DFT results

According to r2SCAN meta-GGA, orthorhombic GdAcO₃ (space group No. 62) has a Bader partial charge averaged over Gd sites of 2.10 e, a Bader partial charge averaged over Ac sites of 2.23 e and a Bader partial charge averaged over O sites of -1.44 e.